According to r2SCAN on r2SCAN+rVV10 geometries, one triplet O2 molecule in amorphous phase of SiO₂ (min.-energy site, 1 cell, d(center–nearest atom) = 3.25 Å in pristine glass, min. contact d(O···O) = 3.23 Å) (remark: not checked against measurements; a learned potential made the glass; the search can miss sites where the gas takes an electron or reacts) has a solution energy (from the free gas, negative if bound) of -0.11 eV.
At the DFT-r2SCAN level, an In atom (neighbours O at 2.04, 2.22, 2.23, 2.32 and 2.43 Å; H at 1.80 Å; nearest metal Ga at 2.93 Å; 1.8 Å from the defect) at an O vacancy holding one H (charge +1; as H on metal; the missing O was bonded to 2 In and 1 Zn; nearest metals In at 1.8 Å, Zn at 1.9 Å, In at 2.1 Å, In at 3.3 Å and Zn at 3.4 Å) in amorphous multicomponent oxide with In, Ga and Zn cations in a mole ratio of 3:1:1 (remark: not checked against measurements; a learned potential made the glass; includes a lasting rearrangement of the glass; without the cell's charged background, about 0.2 eV higher per unit of positive charge; with the core hole its sign may differ) shows an initial-state In 1s binding-energy shift (relative to its element's mean in the defect-free film) of 0.39 eV and an initial-state In 1s binding-energy shift (relative to the same atom without the defect) of 0.45 eV.
At the DFT-PBEsol level, Lu₂Zn₁₇ (space group R3̄m, #166) (geometry optimized at the r²SCAN level) shows a product ρλ of resistivity and mean free path (constant mean free path, along a) of 19.2 ×10⁻¹⁶ Ω m², a product ρλ of resistivity and mean free path (constant mean free path, along c) of 17.8 ×10⁻¹⁶ Ω m² and a product ρλ of resistivity and mean free path (constant mean free path, from the conductivity's mean over directions) of 18.7 ×10⁻¹⁶ Ω m².
At the DFT-PBEsol level, Pt randomly substituted for Si in diplatinum silicide (space group I4/mmm, #139) (18% of Si sites, equivalent to 6.1 per 100 total lattice sites) (remark: even the perfect host changes shape in PBEsol, so it may not keep this structure; a cell changed shape, which a film might not allow) shows a typical distance from Si to the nearest Si of 3.93 Å, a typical distance from Si to the nearest Pt of 2.39 Å and a typical distance from Pt to the nearest Pt of 2.67 Å.
At the DFT-r2SCAN level, an O atom (bonded to 2 In and 1 Ga; 3.77 Å from the defect) at an O vacancy holding two H (charge +2; as one H on metal and a hydroxyl; the missing O was bonded to 2 Ga and 1 Zn; nearest metals Ga at 1.7 Å, Ga at 1.9 Å, In at 4.0 Å, Ga at 4.0 Å and Zn at 4.2 Å) in amorphous InGaZnO₄ with a low mass density of 5.24 g cm⁻³ (remark: such values missed their lab check; a learned potential made the glass) shows a quadrupole coupling C_Q of ¹⁷O of 4.77 MHz and a field-gradient asymmetry η of 0.23.
According to HSE06 on r2SCAN geometries, an O atom (bonded to 3 In and 1 Zn; 3.79 Å from the defect) at interstitial H (charge +1; as a hydroxyl; nearest metals Zn at 2.4 Å, In at 2.5 Å, Zn at 2.6 Å, In at 2.6 Å and In at 2.7 Å) in amorphous indium-zinc oxide (1:1 In:Zn) (remark: such values missed their lab check; a learned potential made the glass) has a quadrupole coupling C_Q of ¹⁷O of 2.20 MHz.
At the PBEsol + Boltzmann transport with a constant mean free path level, Zr₅Al₄ (space group P6₃/mcm, #193) (geometry optimized at the r²SCAN level) (remark: the same calculation in r2SCAN missed its lab check; so anisotropic that a polycrystal's value can lie far from the mean) shows an ordinary weak-field Hall coefficient at 295 K (negative if electron-like) (field along a) of -0.693 ×10⁻¹⁰ m³/C, an ordinary weak-field Hall coefficient at 295 K (negative if electron-like) (field along c) of 11.7 ×10⁻¹⁰ m³/C and an ordinary weak-field Hall coefficient at 295 K (negative if electron-like) (averaged over directions) of 3.43 ×10⁻¹⁰ m³/C.
At the r2SCAN-D4//ωB97X-D3(BJ) level, gaseous TiO(OH) (name: hydroxooxotitanium) (remark: not checked against measurements; a ground state's spin is unsure; not a one-electron transition, so may not be a spectrum's first strong band) shows an anion vertical detachment energy of 1.19 eV.
According to rev-vdW-DF2, RuO₂_ads on ruthenium (0001) (remark: this method missed its lab check on binding energies) has a harmonic free energy of adsorption at 10 Pa (200 °C) of -3.63 eV, a harmonic free energy of adsorption at 10 Pa (300 °C) of -3.35 eV and a harmonic free energy of adsorption at 10 Pa (400 °C) of -3.08 eV.
According to RPBE//rev-vdW-DF2, the surface dissociation step Ti(NH₂)Br* + * → Ti(NH)Br* + H* on N/Ti-terminated TiN(100) (remark: the barrier may be too low, as DFT didn't follow the whole path) has an activation barrier from the adsorbed reactant of 0.82 eV.
According to B3LYP-D4/C-PCM with 12 explicit outer waters, the dication [Cu(NH₃)₄(H₂O)]²⁺ in water (square pyramidal, doublet) has a mean bond length from Cu to ammonia of 2.055 Å, a mean bond length from Cu to water of 2.458 Å, a number of hydrogen bonds donated to the outer waters of 9 and a number of hydrogen bonds accepted from the outer waters of 1.
At the ωB97X-D3(BJ) level, gaseous LuI3 (name: lutetium triiodide) shows a Lu-I distance (center to ligand) of 2.707 Å and a I-Lu-I angle of 120 degrees.
According to PBEsol ΔSCF on r2SCAN geometries, N in an interstitial position adjacent to N in an interstitial position in diamond cubic elemental silicon (charge 0, atom: N with 3 Si at 1.73 to 1.76 Å, part of the defect) (remark: such values missed their lab check; one k-point can split like atoms by about 0.3 eV) has a core-level N 1s binding-energy shift (relative to N on Si's site at charge -1) of -0.09 eV.
According to ωB97M-V//ωB97X-D3(BJ), the gas-phase EI fragmentation CF₂ClI + e⁻ → [CF₂Cl]⁺ + I + 2e⁻ has a thermochemical threshold energy at 0 K of 10.42 eV.
At the CCSD(T)//ωB97X-D3(BJ) level, cleavage of the Cu(CO)–CO bond in gas-phase Cu(CO)₂ (remark: not checked against measurements) shows a bond dissociation energy at 0 K of 1.19 eV.
According to ωB97M-V//PBE0-D3(BJ), the gas-phase reaction SiMe3(NHEt) → SiHMe3 + HN=CHMe (remark: not checked against measurements) has an activation enthalpy at 298 K (one step) of 326.3 kJ/mol, a Gibbs energy of activation at 298 K and 1 bar (one step) of 332 kJ/mol, a Gibbs energy of activation at 500 K and 1 bar (one step) of 335 kJ/mol and a Gibbs energy of activation at 700 K and 1 bar (one step) of 338 kJ/mol.
At the r2SCAN+rVV10 level, one NH3 molecule in organosilica glass (SiCOH) with Si:CH3 = 3:1 (model composition Si₃₀C₁₀O₅₅H₃₀) (one amorphous cell, at its Si10O10 ring bottleneck, nearest atom 0.9 Å from the center in the gas-free matrix, minimum penetrant–matrix distance H–O 2.10 Å) (remark: not checked against measurements; the glass is a bond-switching model; a lower path may be missing) shows a barrier to permeation (highest point of the easiest path through the glass, relative to the free gas) of 0.29 eV, a barrier to diffusion (highest point of the easiest path through the glass, relative to the lowest site) of 0.74 eV and a zero-point correction to the barrier to permeation of 0.10 eV.
According to PBE0-D3(BJ), the gas-phase reaction BH2OH → BH2O + H (remark: not checked against measurements) has a reaction enthalpy at 298 K of 398.3 kJ/mol and a reaction entropy at 298 K and 1 bar of 113 J/(mol K).
According to r2SCAN+rVV10, tetraisopropoxohafnium adsorbed on wurtzite-type CoO(0001) surface with a bridging OH coverage of 5.7 nm⁻² (model of the native oxide of Co) (A = 1.40 nm² per cell) (remark: includes a rearrangement of the surface) has a shortest distance from the molecule's Hf to the surface's O of 2.20 Å, a shortest distance from the molecule's O to the surface's Co of 1.99 Å, an elongation of the molecule's most stretched Hf-O bond on adsorption of 9 % and a net Bader charge of the adsorbed molecule of -0.01 e.
According to ωB97M-V//PBE0-D3(BJ), the gas-phase reaction NiCl2(tmeda) → NiCl2 + tmeda (tmeda: tetramethylethylenediamine) (remark: not checked against measurements; unsure, as CCSD(T) disagrees) has a bond dissociation enthalpy at 298 K of 231.9 kJ/mol, a Gibbs energy of reaction at 298 K and 1 bar of 178 kJ/mol, a Gibbs energy of reaction at 500 K and 1 bar of 142 kJ/mol and a Gibbs energy of reaction at 700 K and 1 bar of 108 kJ/mol.
At the r2SCAN with semicore states level, a Zn atom (bonded to 4 O at 1.89 to 2.12 Å) in amorphous multicomponent oxide with In, Ga and Zn cations in a mole ratio of 4:2:3 (quenched structure 3, no defects) (remark: such values missed their lab check; a learned potential made the glass) shows a quadrupole coupling C_Q of ⁶⁷Zn of -27.3 MHz.
At the transition-state theory on optB88-vdW//r2SCAN+rVV10 level, HfCl4 adsorbed on a full inhibitor layer of pentanenitrile (bound by BuCN → C5H8N* + ½ H2; 2.7 per nm²) on bare W(110) (1.48 nm² cell, gas at 10 Pa) (remark: not checked against measurements; it binds more strongly between the inhibitors; rates may be too high at low temperature; with estimated vibrations) shows a log10 of the equilibrium fractional coverage by the intact molecule, ignoring reactions (250 °C) of -7.4.
According to DFT-HSE06, ZrO₂ in the polar orthorhombic Pca2_1 structure with Al replacing 3.12% and Gd replacing 3.12% of the cations, charge-balanced by vacancies on 1.56% of the O sites (stress-free, one Zr₃₀AlGdO₆₃ SQS, monodomain, 1 = long axis, 3 = polarization direction with fluorite as the nonpolar reference) (remark: not checked against measurements) has an elastic constant C44 of 79 GPa, an elastic constant C55 of 62 GPa and an elastic constant C66 of 103 GPa.
At the ωB97X-D3(BJ) level, gaseous Ru(C2H4)(CO)3⁻ (doublet, anion of: tricarbonyl(ethylene)ruthenium) shows a zero-point energy of 2.099 eV.